We ran PET-OMat-S (machine-learned potential) on Ba4GeBr10 in #87 and found that its lowest optical phonon at the zone centre (negative if imaginary) is -74.20 cm⁻¹.
When RuFeO3 in #161 is calculated with CHGNet 0.3.0 (machine-learned potential) (remark: doubtful: it relaxed to a cell whose proportions differ from the given one's by over 8%), the lowest optical phonon at the zone centre (negative if imaginary) is 121.7 cm⁻¹.
When TiRhCoCu in #216 is calculated with DFT (PBEsol), the lowest optical phonon at the zone centre (negative if imaginary) is 174.8 cm⁻¹.
When Ba2Mg6GaSi2 in Cm is calculated with SevenNet-l3i5 (machine-learned potential), the lowest optical phonon at the zone centre (negative if imaginary) is 44.30 cm⁻¹.
When Lu9ZnGa2 in Cmmm is calculated with SevenNet-0 (machine-learned potential) (remark: doubtful: it relaxed to a cell whose proportions differ from the given one's by over 8%), the lowest optical phonon at the zone centre (negative if imaginary) is 38.42 cm⁻¹.
When KCrS2O8 in P-3 is calculated with DFT (PBEsol), the lowest optical phonon at the zone centre (negative if imaginary) is 83.25 cm⁻¹.
We ran DFT (PBEsol) on CsMg2Cd2As3 in #115 and found that its lowest optical phonon at the zone centre (negative if imaginary) is 40.02 cm⁻¹.
We ran PET-OMat-S+D3(BJ) (machine-learned potential) on PbHg3TeSe3 in Cm and found that its lowest optical phonon at the zone centre (negative if imaginary) is 10.24 cm⁻¹.